First-principles data

At the rev-vdW-DF2 level, an adatom of In on free-standing monolayer 2H-MoS2 shows a most stable charge state for E_F at midgap of 1 e. At the HISS level, a Si₂Ge≡Si• centre near the HfO2/SiO2/Si0.75Ge0.25(001) interface, Si0.75Ge0.25 pseudomorphically strained to Si (0.4 Å into the Si0.75Ge0.25 from interface 1, the upper (001) face of Si0.75Ge0.25 against SiO2, total charge 0, reaction: Si• + H2O → Si-OH + H) (remark: one path at one site in one model; the released atom ends up bonded, not free; the start differs between HSE06 and r2SCAN; not checked against measurements) shows an initial-state energy relative to the isolated neutral dangling bond and gas-phase H2O of -0.10 eV. At the transition-state theory on HSE06-D3(BJ)//r2SCAN+rVV10 level, the reaction NH2* + aniline → NHPh* + NH3 on α-cristobalite SiO2(101) with a surface NH2 density of 4.9 nm⁻² (lateral cell area 1.63 nm², under 10 Pa of gas) (remark: not checked against measurements; the slab has a lower form; the surface is metastable, as it has a lower form) shows an Arrhenius activation energy for desorption of the gaseous product at 250 °C of 0.33 eV and a log10 of the desorption rate constant of the gaseous product in s⁻¹ at 250 °C of 12.0. At the r2SCAN meta-GGA level, an O atom (neighbours Ga at 1.84 Å (which has 3 O), Zn at 1.95 Å (5 O), Zn at 1.98 Å (5 O); 2.53 Å from the defect) at an O vacancy (charge 0; the missing O was bonded to 1 In, 1 Ga and 2 Zn; nearest metals Ga at 1.5 Å, Zn at 1.7 Å, In at 2.3 Å, Zn at 2.6 Å and Zn at 3.3 Å) in InGaZnO4 with an amorphous structure (remark: such values missed their lab check; a learned potential made the glass) shows a ¹⁷O NMR quadrupolar coupling parameter C_Q of -3.73 MHz and an asymmetry η_Q of the quadrupole coupling tensor of 0.85. At the r2SCAN meta-GGA level, near-interface regular Si–O bond, a-HfO2 on a-SiO2 (1.3 Å into the amorphous SiO2 from interface 1, total charge 0, reaction: Si-O + H2O → Si-OH + H-O) (remark: one path at one site in one model; not checked against measurements) shows an energy of the initial state with respect to the neutral site plus free H2O of -0.34 eV, a transition-state energy relative to the isolated neutral site and gas-phase H2O of 3.21 eV and a FS energy referenced to the separated reactants, neutral site and gas-phase H2O of 2.23 eV. At the r2SCAN meta-GGA level, polar orthorhombic (Pca21) ZrO2 with Ga on 6.25% of the cation sites and compensating vacancies on 1.56% of the O sites ((001) film at +1% biaxial strain, one quasi-random Zr30Ga2O63 cell) (remark: not checked against measurements) shows an average clamped static dielectric constant of 29.7, a static dielectric constant perpendicular to the film plane at constant strain of 35.9, a mean high-frequency relative permittivity of 4.95, an ε_a at fixed strain (static, long axis) of 21.7, a static dielectric constant along b at fixed strain of 31.5 and a static relative permittivity ε_r along the polar c-axis at constant strain of 35.9. According to transition-state theory on r2SCAN+rVV10, the reaction Ge-H* + GeH4 → Ge-GeH3* + H2 on Si0.5Ge0.5(100)-(2×1), with one H on each dimer atom (1.22 nm² cell, gas at 10 Pa) (remark: this method missed its lab check on sticking probabilities; one random arrangement of the alloy) has an Arrhenius activation energy at 250 °C, relative to the adsorbed state of 2.02 eV, a log10(A / s⁻¹) for the reaction from the adsorbed state at 250 °C of 12.2, a common logarithm of the forward reaction rate coefficient (per second, from the adsorbed state) at 250 °C of -7.2, a log10(k_rev/s⁻¹) at 250 °C of -13.6 and a log10 γ (γ = reaction probability per collision) at 250 °C of -20.3. According to LAK on r2SCAN geometries, an O atom (bonded to 4 In; 3.74 Å from the defect) at interstitial H (charge -1; as H on metal; nearest metals In at 1.9 Å, In at 2.0 Å, Ga at 2.8 Å, In at 3.0 Å and In at 3.1 Å) in amorphous In-Ga-Zn oxide (In:Ga:Zn = 4:1:1) (remark: such values missed their lab check; a learned potential made the glass; usually not the lowest form at this charge) has a ¹⁷O NMR quadrupolar coupling parameter C_Q of -2.73 MHz. According to optB88-vdW//rev-vdW-DF2, the decomposition of surface-bound CH2CHCH2 to surface-bound CH2CHCH and hydrogen adatom on Ir(211) (remark: not checked against measurements) has an energy of reaction with all species adsorbed separately of -0.02 eV. At the harmonic transition-state theory on r2SCAN+rVV10//rev-vdW-DF2 level, the reaction Rh(acac)(CO)2* → Rh(acac)(CO)* + CO* on Rh(111) precovered with 10.2 O per nm² (1.57 nm² cell, acac: acetylacetonate) (remark: the same calculation in rev-vdW-DF2 missed its lab check on clean surfaces' barriers; any barrier to entering the layer is left out; DFT didn't follow the whole path; the slab's lower magnetic state isn't used; may be too fast, as any rise to the separated fragments isn't counted) shows a log10(reaction probability per collision from the gas) at 300 °C, site blocking by the layer ignored of 0.0. According to HSE06 ΔSCF on r2SCAN+rVV10 geometries, a Cl atom (in Cl5Si2; bonded to Si; Cl-Si 2.17 Å) of reacted Si2Cl6 (split into Cl5Si2 (on Hf and O) and Cl (on Hf)) on hydroxylated monoclinic HfO2(-111), with 2.3 terminal OH and 2.3 bridging OH per nm² (coverage 0.76 per nm²) (remark: not checked against measurements; other products may be lower) has a Cl 2p3/2 core-level shift (CLS) from the line of Cl bound to Si in gas-phase Si2Cl6 of -3.15 eV. At the r2SCAN+rVV10 level, Ta in place of Hf paired with N in place of O at the 180° domain wall on (010) in polar orthorhombic (Pca21) Hf0.5Zr0.5O2 (tetragonal pattern maintained, in-register polar layers, cation planes alternating along the c axis, defect charge 0, sites (0, 0, 0) and (0.25, -0.25, 0.25) in nonpolar parent coordinates, O site with CN = 3, DW area per defect 53 Å²) (remark: not checked against measurements) shows an absolute difference in defect energy between the two domains of 0.405 eV. According to DFT (PBEsol), Co at the coincidence interface of Cu(111) with Si-terminated 3C-SiC(111) (one solute atom per 0.72 nm², matched at 13:9 surface cells, rotated by 13.9°, SiC strained by -1.4% and -1.4%) (remark: the same calculation in r2SCAN missed its lab check; an idealized interface, with no sites tried inside the SiC; the conductor would break within itself first) has a Rice-Wang change in work of separation per solute atom, solute on the Cu fracture surface (negative if embrittling) of 0.51 eV. At the PBEsol on HSE06 geometries level, the Cl_C defect in 4H-CSi (4H polytype, charge 0, spin 1/2, on the hexagonal site of C, about Cs symmetry, nucleus: Si with 4 C at 1.88 to 1.91 Å and 1 Si at 2.64 Å, 2.64 Å from the atom with the most spin, mean of 2 alike) shows a Voronoi spin population of the atom of 0.053 electrons. According to rev-vdW-DF2 on r2SCAN+rVV10 geometries, single Pt atom on freestanding 1H-WSe2 monolayer with two adjacent Se vacancies in the top Se layer (remark: the same calculation in r2SCAN+rVV10 missed its lab check; the path crosses beside the opening) has an E_TS (through-sheet penetration, free atom = 0) of -1.68 eV and an energy of the penetration transition state referenced to the adatom on the pristine sheet of 0.98 eV. According to r2SCAN+rVV10//rev-vdW-DF2, the reaction Ni(PF3)4(g) + AlH3(N(CH3)3)(g) → NiAl(s) + N(CH3)3(g) + 4 PF3(g) + 3/2 H2(g) (remark: this method missed its lab check, putting depositions too far uphill) has an electronic reaction energy ΔE_r of 1.34 eV, a reaction Gibbs energy at 200 °C with all gaseous species at partial pressures of 1 bar of -2.06 eV, a reaction Gibbs energy at 300 °C with all gaseous species at partial pressures of 1 bar of -2.70 eV and a reaction Gibbs energy at 400 °C with all gaseous species at partial pressures of 1 bar of -3.33 eV. According to DFT (PBEsol), platinum replacing tungsten at the pure screw (1/2)⟨111⟩ dislocation in cubic W (Im-3m) (slip vector 1/2⟨111⟩, line sense along ⟨111⟩, one defect per 8.2 Å of dislocation length) has a Pt nearest-neighbour distance in bulk of 2.76 Å and a Löwdin atomic charge on Pt (bulk) of 0.41 e. At the DFT-LDA level, zinc- and tantalum-codoped wurtzite GaN, with 16.7% and 8.33% of cation sites occupied, respectively (stress-free, Ga36Zn8Ta4N48 SQS supercell, one configuration) (remark: not checked against measurements) shows a longitudinal bulk acoustic wave velocity along the c axis, open circuit of 7.26 km/s. According to r2SCAN meta-GGA, GaAs (F-43m) with 6.25% of the As atoms replaced by N (1.4×10²¹ cm⁻³) (periodically repeated neutral dopants, lattice constants fixed at the undoped r2SCAN values, no SOC) (remark: not checked against measurements) has a valence-band shift ΔE_v relative to the undoped crystal, aligned at the host cores of -0.081 eV, an unfolded weight at the valence band edge E_v of 90 %, a fraction of the valence band edge state on nitrogen of 2.8 %, a doping-induced conduction band edge shift (aligned at the host cores) of -0.742 eV, a CBM spectral weight of 74 % and a percentage contribution of nitrogen to the conduction band minimum (CBM) of 6.3 %. According to r2SCAN meta-GGA, the Cu_Ti defect in tetragonal AlN2Ti (I41/amd) (ordered phase of the alloy) has a Bader charge on Cu of 0.73 e, a local magnetic moment on Cu of 0.0 μ_B, a V_rel of 0.9 Å³ and a shortest Cu-N interatomic distance of 2.12 Å. According to ωB97M-V//ωB97X-D3(BJ), gaseous Si2H5(NiPr2) (name: (diisopropylamino)disilane) has a N 2p character of the orbital vacated on vertical ionization of 64 %, a C 2p character of the orbital vacated on vertical ionization of 12 %, a Si 3p character of the orbital vacated on vertical ionization of 9 %, a H 1s character of the orbital vacated on vertical ionization of 8 % and an RMS radius of the vertically ionized orbital of 1.9 Å. At the r2SCAN with semicore states level, an O atom (bonded to 2 In and 1 Zn at 1.93 to 2.26 Å) in amorphous phase of In-Ga-Zn-O with 3:1:2 cation stoichiometry (defect-free, melt-quenched sample 5) (remark: such values missed their lab check; a learned potential made the glass; the sign means little, as η is near 1) shows a ¹⁷O NMR quadrupolar coupling parameter C_Q of -3.06 MHz. According to PBE0-D3(BJ), the gas-phase reaction PH2(OEt) → PH2(OH) + C2H4 (remark: not checked against measurements) has a ΔH_rxn at 298 K of 83.6 kJ/mol and a molar reaction entropy Δ_rS_m at 298 K and 1 bar of 157 J/(mol K). According to r2SCAN+rVV10, a Cl atom (bonded to Si of the surface; one of 2 alike) of reacted Cl2 (split into 2 × Cl (on Si)) on hydrogen-terminated silicon (111) with one hydrogen atom on each outermost silicon atom (coverage 0.87 × 10¹⁴ cm⁻²) (remark: other products may be lower) has a Cl–Si(surf) bond length of 2.11 Å and a vertical offset Δz from the highest non-H atom of the pre-adsorption surface of 2.2 Å.